Computed values

GGA-PBEsol gives YMgIn (space group P6̄2m, #189) a 300 K nanowire resistivity for a square cross section 8 nm on a side of 49.5 μΩ·cm.